Relaxed structures from a DFT study of an adlayer of NO on Al-terminated NiAl(100)

They can include metastable forms and reference structures, such as a clean host or a free molecule. Learned potentials proposed many of the starting structures, and made any amorphous part.

A slab (Al48N13Ni36O13), relaxed in rev-vdW-DF2 with the first 48 atoms held:
110
Lattice="10.3862 0 0 -3.9947 9.5872 0 0 0 25" pbc="T T F"
Al 1.997 0.4 6
Al 5.992 1.198 6
Al -0.399 1.997 6
Al 3.595 2.796 6
Al 7.59 3.595 6
Al 1.198 4.394 6
Al 5.193 5.193 6
Al -1.198 5.992 6
Al 2.796 6.791 6
Al 6.791 7.59 6
Al 0.399 8.389 6
Al 4.394 9.188 6
Ni 0 0 7.44
Ni 3.995 0.799 7.44
Ni 7.989 1.598 7.44
Ni 1.598 2.397 7.44
Ni 5.593 3.196 7.44
Ni -0.799 3.995 7.44
Ni 3.196 4.794 7.44
Ni 7.19 5.593 7.44
Ni 0.799 6.392 7.44
Ni 4.794 7.19 7.44
Ni -1.598 7.989 7.44
Ni 2.397 8.788 7.44
Al 1.997 0.4 8.881
Al 5.992 1.198 8.881
Al -0.399 1.997 8.881
Al 3.595 2.796 8.881
Al 7.59 3.595 8.881
Al 1.198 4.394 8.881
Al 5.193 5.193 8.881
Al -1.198 5.992 8.881
Al 2.796 6.791 8.881
Al 6.791 7.59 8.881
Al 0.399 8.389 8.881
Al 4.394 9.188 8.881
Ni 0 0 10.321
Ni 3.995 0.799 10.321
Ni 7.989 1.598 10.321
Ni 1.598 2.397 10.321
Ni 5.593 3.196 10.321
Ni -0.799 3.995 10.321
Ni 3.196 4.794 10.321
Ni 7.19 5.593 10.321
Ni 0.799 6.392 10.321
Ni 4.794 7.19 10.321
Ni -1.598 7.989 10.321
Ni 2.397 8.788 10.321
Al 2.018 0.379 11.706
Al 5.992 1.217 11.693
Al -0.484 2.039 11.736
Al 1.25 4.403 11.746
Al 4.461 9.175 11.727
Al 3.557 2.803 11.759
Al 5.209 5.182 11.808
Al -1.178 5.965 11.754
Al 2.793 6.797 11.76
Al 6.734 7.619 11.784
Al 0.426 8.377 11.759
Al 7.605 3.571 11.89
Ni 4.016 0.808 13.012
Ni 1.53 2.322 13.019
Ni -1.635 7.95 12.988
Ni 0.089 0.171 13.1
Ni 5.519 3.104 13.122
Ni -0.605 4.038 13.117
Ni 3.194 4.791 13.089
Ni 7.223 5.647 13.067
Ni 0.862 6.39 13.113
Ni 4.705 7.192 13.103
Ni 2.506 8.922 13.05
Ni 7.957 1.424 13.176
N 7.204 0.327 14.602
N 0.832 1.192 14.681
Al 0.092 8.495 14.753
N 4.087 0.719 15.005
Al 5.807 1.413 15.046
Al -0.907 2.276 15.015
N -0.121 4.04 15.01
N 7.259 5.686 14.963
Al 2.724 6.369 15.006
O 1.155 7.163 15.038
N 4.303 7.243 14.982
O -1.569 8.024 14.96
Al 2.62 1.831 15.051
Al 6.378 4.009 15.129
Al -2.895 9.051 15.396
O 7.9 3.206 15.729
Al -1.656 4.86 15.686
Al 4.37 8.971 15.675
Al 5.814 6.505 15.774
Al 1.163 4.268 16.287
O 5.244 4.867 16.312
O 2.408 2.955 16.387
N 6.102 8.285 16.362
O 2.588 5.367 16.485
N 9.114 1.044 16.619
Al 3.793 4.061 16.94
N 5.81 1.578 17.102
N 4.889 2.448 17.216
O -3.279 8.868 17.18
N -1.124 5.334 17.464
O 9.806 1.112 17.598
N 3.705 9.163 17.705
N 0.119 4.827 17.806
O 6.482 1.142 18.103
O -1.832 5.935 18.303
O 4.536 3.097 18.353
O 4.382 9.177 18.637
O 0.571 4.952 18.964

A slab (Al48N13Ni36O13), relaxed in rev-vdW-DF2 with the first 48 atoms held:
110
Lattice="10.3862 0 0 -3.9947 9.5872 0 0 0 25" pbc="T T F"
Al 1.997 0.4 6
Al 5.992 1.198 6
Al -0.399 1.997 6
Al 3.595 2.796 6
Al 7.59 3.595 6
Al 1.198 4.394 6
Al 5.193 5.193 6
Al -1.198 5.992 6
Al 2.796 6.791 6
Al 6.791 7.59 6
Al 0.399 8.389 6
Al 4.394 9.188 6
Ni 0 0 7.44
Ni 3.995 0.799 7.44
Ni 7.989 1.598 7.44
Ni 1.598 2.397 7.44
Ni 5.593 3.196 7.44
Ni -0.799 3.995 7.44
Ni 3.196 4.794 7.44
Ni 7.19 5.593 7.44
Ni 0.799 6.392 7.44
Ni 4.794 7.19 7.44
Ni -1.598 7.989 7.44
Ni 2.397 8.788 7.44
Al 1.997 0.4 8.881
Al 5.992 1.198 8.881
Al -0.399 1.997 8.881
Al 3.595 2.796 8.881
Al 7.59 3.595 8.881
Al 1.198 4.394 8.881
Al 5.193 5.193 8.881
Al -1.198 5.992 8.881
Al 2.796 6.791 8.881
Al 6.791 7.59 8.881
Al 0.399 8.389 8.881
Al 4.394 9.188 8.881
Ni 0 0 10.321
Ni 3.995 0.799 10.321
Ni 7.989 1.598 10.321
Ni 1.598 2.397 10.321
Ni 5.593 3.196 10.321
Ni -0.799 3.995 10.321
Ni 3.196 4.794 10.321
Ni 7.19 5.593 10.321
Ni 0.799 6.392 10.321
Ni 4.794 7.19 10.321
Ni -1.598 7.989 10.321
Ni 2.397 8.788 10.321
Al 6.803 7.578 11.62
Al 6.045 1.26 11.745
Al -1.116 5.909 11.652
Al 4.374 9.237 11.699
Al 2.037 0.332 11.819
Al -0.472 1.949 11.831
Al 3.539 2.919 11.82
Al 1.176 4.319 11.757
Al 2.841 6.892 11.787
Al 7.559 3.526 11.867
Al 5.136 5.195 11.923
Al 0.431 8.425 11.852
Ni 7.305 5.677 12.906
Ni 4.06 0.958 12.974
Ni 0.836 6.353 13.016
Ni 6.374 9.418 12.981
Ni 1.506 2.268 13.133
Ni -0.817 3.917 13.11
Ni 4.938 7.335 13.112
Ni -1.568 7.691 13.058
Ni 2.551 9.018 13.138
Ni 2.976 5.038 13.222
Ni 5.577 3.167 13.294
Ni 8.063 2.147 14.172
N 4.609 1.962 14.459
N 1.681 5.726 14.543
N -2.095 6.419 14.495
N 5.907 8.387 14.522
N 7.201 0.491 14.663
Al 7.574 4.636 14.948
N 1.489 2.007 15.081
N -1.187 3.655 15.088
Al 0.894 0.258 15.203
Al 4.413 5.662 15.2
Al 5.547 0.732 15.439
Al 3.203 2.654 15.358
Al 0.16 5.035 15.444
Al -0.658 7.796 15.365
Al 4.414 8.983 15.543
Al 6.969 7.249 15.574
O 0.978 8.632 15.64
O 3.676 7.265 15.724
O 6.165 5.554 15.781
O 3.521 4.338 16.035
Al 1.853 7.036 15.957
O -2.091 8.614 15.969
Al 0.029 2.6 16.134
N 9.744 0.572 16.319
O -0.002 6.513 16.375
O 0.849 4.018 16.852
N 3.769 2.064 17.149
N 4.965 1.525 17.258
O -0.558 1.479 17.382
N 6.137 7.954 17.407
Al 2.481 4.258 17.511
N 4.405 8.87 17.636
N 2.317 6.188 17.771
O 3.255 2.787 18.223
O 5.643 1.553 18.297
O 6.672 8.127 18.446
O 4.507 9.39 18.666
O 2.44 6.902 18.763

A slab (Al48N13Ni36O13), relaxed in rev-vdW-DF2 with the first 48 atoms held:
110
Lattice="10.3862 0 0 -3.9947 9.5872 0 0 0 25" pbc="T T F"
Al 1.997 0.4 6
Al 5.992 1.198 6
Al -0.399 1.997 6
Al 3.595 2.796 6
Al 7.59 3.595 6
Al 1.198 4.394 6
Al 5.193 5.193 6
Al -1.198 5.992 6
Al 2.796 6.791 6
Al 6.791 7.59 6
Al 0.399 8.389 6
Al 4.394 9.188 6
Ni 0 0 7.44
Ni 3.995 0.799 7.44
Ni 7.989 1.598 7.44
Ni 1.598 2.397 7.44
Ni 5.593 3.196 7.44
Ni -0.799 3.995 7.44
Ni 3.196 4.794 7.44
Ni 7.19 5.593 7.44
Ni 0.799 6.392 7.44
Ni 4.794 7.19 7.44
Ni -1.598 7.989 7.44
Ni 2.397 8.788 7.44
Al 1.997 0.4 8.881
Al 5.992 1.198 8.881
Al -0.399 1.997 8.881
Al 3.595 2.796 8.881
Al 7.59 3.595 8.881
Al 1.198 4.394 8.881
Al 5.193 5.193 8.881
Al -1.198 5.992 8.881
Al 2.796 6.791 8.881
Al 6.791 7.59 8.881
Al 0.399 8.389 8.881
Al 4.394 9.188 8.881
Ni 0 0 10.321
Ni 3.995 0.799 10.321
Ni 7.989 1.598 10.321
Ni 1.598 2.397 10.321
Ni 5.593 3.196 10.321
Ni -0.799 3.995 10.321
Ni 3.196 4.794 10.321
Ni 7.19 5.593 10.321
Ni 0.799 6.392 10.321
Ni 4.794 7.19 10.321
Ni -1.598 7.989 10.321
Ni 2.397 8.788 10.321
Al 6.016 1.174 11.694
Al 3.541 2.854 11.746
Al -1.084 6.001 11.714
Al 6.823 7.621 11.666
Al 4.353 9.172 11.719
Al 1.967 0.417 11.822
Al -0.483 1.893 11.791
Al 7.518 3.542 11.823
Al 1.176 4.453 11.808
Al 2.855 6.805 11.788
Al 0.432 8.438 11.782
Al 5.22 5.159 11.85
Ni 4.051 0.958 13.005
Ni -0.885 3.907 12.972
Ni 7.343 5.742 12.951
Ni -1.524 7.978 13.033
Ni 1.453 2.431 13.087
Ni 5.59 3.056 13.129
Ni 3.167 4.832 13.103
Ni 4.913 7.197 13.098
Ni 0.951 6.579 13.222
Ni 2.402 8.784 13.181
Ni 6.244 9.428 13.163
Ni 7.739 1.279 13.37
Al -0.753 5.807 14.536
N 5.644 8.231 14.568
Al -0.569 1.826 14.745
N 7.028 0.102 14.776
Al 2.449 0.896 14.783
N 4.208 1.6 14.86
N -1.398 3.541 14.85
Al 7.19 4.328 14.871
N -2.534 6.092 14.879
Al 4.285 5.849 15.053
N 1.215 2.183 15.18
O 3.045 4.404 15.28
Al -3.158 7.745 15.295
O -1.641 8.795 15.408
Al 1.677 7.254 15.53
O 5.544 4.623 15.626
Al 5.52 0.602 15.68
Al 4.369 3.235 15.706
O -0.403 4.419 15.667
Al 1.358 3.887 15.842
Al 4.352 8.732 15.788
O 3.436 7.136 15.986
N 8.997 0.925 16.338
O 0.838 8.662 16.363
N 0.976 6.1 17.015
Al -0.808 8.249 16.96
N 6.983 8.141 17.14
N 5.697 1.585 17.326
O 8.979 1.581 17.36
O 1.437 4.874 17.363
N 4.814 2.656 17.492
N -0.192 6.461 17.555
N 5.759 8.323 17.6
O -2.291 8.387 17.962
O 6.437 1.202 18.262
O -0.816 5.73 18.325
O 4.736 3.26 18.573
O 5.532 8.661 18.755

A slab (Al48N13Ni36O13), relaxed in rev-vdW-DF2 with the first 48 atoms held:
110
Lattice="10.3862 0 0 -3.9947 9.5872 0 0 0 25" pbc="T T F"
Al 1.997 0.4 6
Al 5.992 1.198 6
Al -0.399 1.997 6
Al 3.595 2.796 6
Al 7.59 3.595 6
Al 1.198 4.394 6
Al 5.193 5.193 6
Al -1.198 5.992 6
Al 2.796 6.791 6
Al 6.791 7.59 6
Al 0.399 8.389 6
Al 4.394 9.188 6
Ni 0 0 7.44
Ni 3.995 0.799 7.44
Ni 7.989 1.598 7.44
Ni 1.598 2.397 7.44
Ni 5.593 3.196 7.44
Ni -0.799 3.995 7.44
Ni 3.196 4.794 7.44
Ni 7.19 5.593 7.44
Ni 0.799 6.392 7.44
Ni 4.794 7.19 7.44
Ni -1.598 7.989 7.44
Ni 2.397 8.788 7.44
Al 1.997 0.4 8.881
Al 5.992 1.198 8.881
Al -0.399 1.997 8.881
Al 3.595 2.796 8.881
Al 7.59 3.595 8.881
Al 1.198 4.394 8.881
Al 5.193 5.193 8.881
Al -1.198 5.992 8.881
Al 2.796 6.791 8.881
Al 6.791 7.59 8.881
Al 0.399 8.389 8.881
Al 4.394 9.188 8.881
Ni 0 0 10.321
Ni 3.995 0.799 10.321
Ni 7.989 1.598 10.321
Ni 1.598 2.397 10.321
Ni 5.593 3.196 10.321
Ni -0.799 3.995 10.321
Ni 3.196 4.794 10.321
Ni 7.19 5.593 10.321
Ni 0.799 6.392 10.321
Ni 4.794 7.19 10.321
Ni -1.598 7.989 10.321
Ni 2.397 8.788 10.321
Al 3.599 2.764 11.72
Al 1.128 4.401 11.733
Al 6.79 7.576 11.656
Al 4.387 9.229 11.74
Al 2.026 0.401 11.801
Al 6.01 1.244 11.764
Al -0.42 1.968 11.751
Al 7.573 3.622 11.819
Al 5.217 5.196 11.794
Al -1.116 5.976 11.829
Al 2.779 6.843 11.819
Al 0.389 8.34 11.931
Ni 3.147 4.745 12.925
Ni 1.548 2.457 12.977
Ni 4.854 7.241 12.996
Ni 6.359 9.532 13.002
Ni 4.037 0.861 13.15
Ni 5.522 3.2 13.081
Ni 7.28 5.7 13.083
Ni 2.46 8.948 13.092
Ni 8.062 1.653 13.218
Ni -0.844 3.892 13.19
Ni -1.789 7.999 13.156
Ni 0.914 6.221 13.341
N -2.48 6.809 14.495
N 1.62 2.736 14.849
Al 3.468 3.021 14.766
Al 3.541 5.942 14.936
N 4.939 7.2 14.86
Al -0.447 1.177 14.976
N 9.154 2.881 14.972
N 2.614 9.344 14.979
N 4.034 1.287 15.127
Al -0.814 6.473 15.143
Al 1.403 7.898 15.145
Al -1.338 9.582 15.337
O 1.311 1.382 15.519
Al 0.324 3.903 15.595
Al 5.795 1.226 15.663
Al 6.544 6.974 15.732
O 4.012 4.428 15.803
O -0.255 8.109 15.822
Al 3.943 8.381 15.898
Al 7.959 3.952 15.982
O 2.641 7.01 16.101
O -0.925 5.065 16.276
N 9.172 0.195 16.496
O 6.678 5.285 16.453
N 6.501 2.81 16.574
N -2.942 8.631 16.559
Al 5.343 4.192 16.901
O 6.411 1.504 17.303
N 1.566 3.899 17.343
N 5.388 7.667 17.429
O 2.55 2.995 17.517
O 9.466 0.686 17.596
O -2.844 9.057 17.697
N 1.706 5.033 17.923
O 5.711 8.177 18.447
N 3.992 3.759 18.466
O 2.795 5.249 18.56
O 4.144 3.228 19.487

A slab (Al48N14Ni36O14), relaxed in rev-vdW-DF2 with the first 48 atoms held:
112
Lattice="10.3862 0 0 -3.9947 9.5872 0 0 0 25" pbc="T T F"
Al 1.997 0.4 6
Al 5.992 1.198 6
Al -0.399 1.997 6
Al 3.595 2.796 6
Al 7.59 3.595 6
Al 1.198 4.394 6
Al 5.193 5.193 6
Al -1.198 5.992 6
Al 2.796 6.791 6
Al 6.791 7.59 6
Al 0.399 8.389 6
Al 4.394 9.188 6
Ni 0 0 7.44
Ni 3.995 0.799 7.44
Ni 7.989 1.598 7.44
Ni 1.598 2.397 7.44
Ni 5.593 3.196 7.44
Ni -0.799 3.995 7.44
Ni 3.196 4.794 7.44
Ni 7.19 5.593 7.44
Ni 0.799 6.392 7.44
Ni 4.794 7.19 7.44
Ni -1.598 7.989 7.44
Ni 2.397 8.788 7.44
Al 1.997 0.4 8.881
Al 5.992 1.198 8.881
Al -0.399 1.997 8.881
Al 3.595 2.796 8.881
Al 7.59 3.595 8.881
Al 1.198 4.394 8.881
Al 5.193 5.193 8.881
Al -1.198 5.992 8.881
Al 2.796 6.791 8.881
Al 6.791 7.59 8.881
Al 0.399 8.389 8.881
Al 4.394 9.188 8.881
Ni 0 0 10.321
Ni 3.995 0.799 10.321
Ni 7.989 1.598 10.321
Ni 1.598 2.397 10.321
Ni 5.593 3.196 10.321
Ni -0.799 3.995 10.321
Ni 3.196 4.794 10.321
Ni 7.19 5.593 10.321
Ni 0.799 6.392 10.321
Ni 4.794 7.19 10.321
Ni -1.598 7.989 10.321
Ni 2.397 8.788 10.321
Al 2.032 0.433 11.735
Al 5.949 1.193 11.747
Al 7.614 3.627 11.724
Al 5.16 5.222 11.731
Al -1.208 5.956 11.749
Al 2.812 6.812 11.748
Al 6.766 7.557 11.733
Al 0.443 8.389 11.731
Al -0.379 2.025 11.756
Al 3.548 2.768 11.79
Al 1.219 4.35 11.75
Al 4.409 9.182 11.752
Ni 0.087 0.006 12.984
Ni 7.975 1.629 12.988
Ni 5.58 3.249 12.969
Ni 0.836 6.324 13.009
Ni -1.555 7.986 12.963
Ni 7.118 5.527 13.146
Ni 3.951 0.666 13.235
Ni -0.733 4.048 13.199
Ni 3.187 4.812 13.2
Ni 4.739 7.176 13.225
Ni 2.446 8.885 13.168
Ni 1.549 2.391 13.316
Al 6.805 7.488 14.636
N 8.105 2.226 14.834
Al 3.414 2.666 14.815
N 5.26 2.769 14.801
Al 2.927 6.952 14.826
N -1.701 7.444 14.818
Al 0.271 8.419 14.815
N -3.504 9.344 14.85
Al 4.201 9.348 14.824
Al 7.302 3.872 14.921
Al 1.228 4.295 14.886
Al 5.087 5.334 14.88
N 1.093 6.756 14.886
Al 5.803 1 14.984
Al -0.414 2.141 14.952
Al -1.107 5.699 14.973
O 9.747 0.39 15.519
Al 2.064 0.417 15.612
O 7.435 1.225 15.758
O 5.694 3.831 15.811
O 0.525 5.737 15.836
O -1.175 8.38 15.951
N 6.12 6.58 16.185
N 2.516 3.7 16.251
N 8.17 4.898 16.302
N 3.847 5.951 16.306
N 3.619 8.21 16.251
N 1.355 9.234 16.277
N 0.231 3.134 16.43
N 3.422 1.523 16.53
N 1.128 0.984 17.227
O 2.571 3.832 17.447
O 6.161 6.641 17.391
O 8.055 4.954 17.524
O 3.904 5.988 17.497
O 3.635 8.249 17.455
O 1.339 9.034 17.481
O 0.253 3.472 17.59
O 3.595 1.812 17.693
O 1.379 1.461 18.262

A slab (Al48N14Ni36O14), relaxed in rev-vdW-DF2 with the first 48 atoms held:
112
Lattice="10.3862 0 0 -3.9947 9.5872 0 0 0 25" pbc="T T F"
Al 1.997 0.4 6
Al 5.992 1.198 6
Al -0.399 1.997 6
Al 3.595 2.796 6
Al 7.59 3.595 6
Al 1.198 4.394 6
Al 5.193 5.193 6
Al -1.198 5.992 6
Al 2.796 6.791 6
Al 6.791 7.59 6
Al 0.399 8.389 6
Al 4.394 9.188 6
Ni 0 0 7.44
Ni 3.995 0.799 7.44
Ni 7.989 1.598 7.44
Ni 1.598 2.397 7.44
Ni 5.593 3.196 7.44
Ni -0.799 3.995 7.44
Ni 3.196 4.794 7.44
Ni 7.19 5.593 7.44
Ni 0.799 6.392 7.44
Ni 4.794 7.19 7.44
Ni -1.598 7.989 7.44
Ni 2.397 8.788 7.44
Al 1.997 0.4 8.881
Al 5.992 1.198 8.881
Al -0.399 1.997 8.881
Al 3.595 2.796 8.881
Al 7.59 3.595 8.881
Al 1.198 4.394 8.881
Al 5.193 5.193 8.881
Al -1.198 5.992 8.881
Al 2.796 6.791 8.881
Al 6.791 7.59 8.881
Al 0.399 8.389 8.881
Al 4.394 9.188 8.881
Ni 0 0 10.321
Ni 3.995 0.799 10.321
Ni 7.989 1.598 10.321
Ni 1.598 2.397 10.321
Ni 5.593 3.196 10.321
Ni -0.799 3.995 10.321
Ni 3.196 4.794 10.321
Ni 7.19 5.593 10.321
Ni 0.799 6.392 10.321
Ni 4.794 7.19 10.321
Ni -1.598 7.989 10.321
Ni 2.397 8.788 10.321
Al 1.977 0.418 11.736
Al 5.968 1.19 11.734
Al 7.615 3.603 11.734
Al 1.218 4.376 11.736
Al 5.173 5.211 11.736
Al -1.223 5.984 11.733
Al 0.424 8.397 11.733
Al 4.414 9.169 11.736
Al -0.371 2.018 11.756
Al 3.566 2.775 11.755
Al 2.825 6.812 11.755
Al 6.762 7.569 11.755
Ni 8.006 1.58 12.995
Ni 5.576 3.213 12.995
Ni 0.816 6.375 12.993
Ni -1.614 8.007 12.994
Ni 3.936 0.693 13.144
Ni -0.739 4.102 13.146
Ni 7.131 5.486 13.145
Ni 2.456 8.893 13.144
Ni 0 0 13.188
Ni 1.597 2.397 13.241
Ni 3.195 4.793 13.188
Ni 4.794 7.19 13.241
Al 1.895 0.397 14.845
Al -0.285 2.121 14.756
N 8.243 2.152 14.844
N 5.339 2.641 14.844
Al 3.481 2.674 14.756
Al 1.299 4.399 14.845
Al 5.092 5.189 14.844
N 1.053 6.946 14.842
Al 2.911 6.914 14.755
N -1.852 7.436 14.843
Al 6.677 7.467 14.755
Al 4.496 9.192 14.845
Al 6.14 0.97 14.917
Al 7.445 3.824 14.919
Al -1.053 5.764 14.919
Al 0.252 8.617 14.916
O 7.763 1.07 15.792
O 5.821 3.724 15.791
O 0.571 5.865 15.792
O -1.371 8.518 15.791
N 0.625 1.062 16.21
N 3.01 1.422 16.226
N 0.185 3.372 16.227
N 2.569 3.732 16.209
N 3.822 5.855 16.209
N 6.207 6.214 16.226
N 3.381 8.166 16.225
N 5.766 8.524 16.209
N -1.997 4.795 16.282
N 1.199 9.586 16.279
O 0.642 1.086 17.412
O 2.975 1.433 17.421
O 0.222 3.362 17.422
O 2.555 3.708 17.411
O 3.838 5.879 17.411
O 6.171 6.226 17.421
O 3.418 8.155 17.42
O 5.751 8.501 17.411
O -1.997 4.794 17.507
O 1.199 9.586 17.503

A slab (Al48N14Ni36O14, net moment 0.1 μB), relaxed in rev-vdW-DF2 with the first 48 atoms held:
112
Lattice="10.3862 0 0 -3.9947 9.5872 0 0 0 25" pbc="T T F"
Al 1.997 0.4 6
Al 5.992 1.198 6
Al -0.399 1.997 6
Al 3.595 2.796 6
Al 7.59 3.595 6
Al 1.198 4.394 6
Al 5.193 5.193 6
Al -1.198 5.992 6
Al 2.796 6.791 6
Al 6.791 7.59 6
Al 0.399 8.389 6
Al 4.394 9.188 6
Ni 0 0 7.44
Ni 3.995 0.799 7.44
Ni 7.989 1.598 7.44
Ni 1.598 2.397 7.44
Ni 5.593 3.196 7.44
Ni -0.799 3.995 7.44
Ni 3.196 4.794 7.44
Ni 7.19 5.593 7.44
Ni 0.799 6.392 7.44
Ni 4.794 7.19 7.44
Ni -1.598 7.989 7.44
Ni 2.397 8.788 7.44
Al 1.997 0.4 8.881
Al 5.992 1.198 8.881
Al -0.399 1.997 8.881
Al 3.595 2.796 8.881
Al 7.59 3.595 8.881
Al 1.198 4.394 8.881
Al 5.193 5.193 8.881
Al -1.198 5.992 8.881
Al 2.796 6.791 8.881
Al 6.791 7.59 8.881
Al 0.399 8.389 8.881
Al 4.394 9.188 8.881
Ni 0 0 10.321
Ni 3.995 0.799 10.321
Ni 7.989 1.598 10.321
Ni 1.598 2.397 10.321
Ni 5.593 3.196 10.321
Ni -0.799 3.995 10.321
Ni 3.196 4.794 10.321
Ni 7.19 5.593 10.321
Ni 0.799 6.392 10.321
Ni 4.794 7.19 10.321
Ni -1.598 7.989 10.321
Ni 2.397 8.788 10.321
Al 2.028 0.435 11.735
Al 5.952 1.191 11.743
Al 7.612 3.624 11.72
Al 5.16 5.219 11.731
Al -1.207 5.955 11.742
Al 2.813 6.81 11.749
Al 6.764 7.561 11.731
Al 0.444 8.392 11.726
Al -0.378 2.025 11.757
Al 3.546 2.77 11.788
Al 1.218 4.347 11.756
Al 4.408 9.182 11.754
Ni 0.082 0.008 12.986
Ni 7.977 1.632 12.995
Ni 5.579 3.24 12.968
Ni 0.831 6.326 13.004
Ni -1.552 7.987 12.954
Ni 7.124 5.534 13.136
Ni 3.944 0.678 13.231
Ni -0.744 4.042 13.204
Ni 3.19 4.809 13.204
Ni 4.74 7.17 13.231
Ni 2.444 8.881 13.167
Ni 1.549 2.387 13.33
Al 6.818 7.484 14.637
Al 3.417 2.7 14.818
N 5.263 2.777 14.806
Al 2.935 6.916 14.831
N -1.689 7.46 14.81
Al 0.29 8.432 14.785
Al 4.183 9.324 14.838
N 8.099 2.211 14.854
Al 7.352 3.884 14.887
Al 1.205 4.287 14.904
Al 5.118 5.328 14.875
Al -1.108 5.713 14.938
N 1.096 6.763 14.881
N -3.514 9.335 14.853
Al 5.795 1.003 14.952
Al -0.418 2.106 14.962
O 9.729 0.358 15.537
Al 2.07 0.441 15.564
O 7.414 1.21 15.763
O 5.753 3.827 15.792
O 0.506 5.75 15.831
O -1.146 8.412 15.926
N 6.159 6.568 16.198
N 2.51 3.713 16.261
N 8.144 4.966 16.312
N 3.872 5.923 16.304
N 3.581 8.194 16.274
N 1.413 9.208 16.308
N 0.218 3.148 16.412
N 3.417 1.533 16.515
N 1.135 1.002 17.186
O 6.168 6.656 17.402
O 2.557 3.83 17.459
O 8.076 4.989 17.532
O 3.936 5.961 17.496
O 3.651 8.209 17.477
O 1.353 9.092 17.512
O 0.23 3.47 17.58
O 3.592 1.816 17.681
O 1.37 1.473 18.227
